Computed values

GW (G0W0 from PBE) gives NaMgAs (P4/nmm) (+2% biaxial strain in the (001) plane, other dimensions held) a calculated direct band gap of 1.717 eV.
PET-OMAD-S (machine-learned potential) gives trigonal Pb3 Se2 Te1 (P-3m1) a G<sub>VRH</sub> of 24.14 GPa, a Young's modulus (Voigt–Reuss–Hill average) of 61.39 GPa, a C<sub>11</sub> of 75.24 GPa, a C<sub>12</sub> of 23.70 GPa, a C<sub>13</sub> of 35.90 GPa and a C<sub>33</sub> of 61.73 GPa.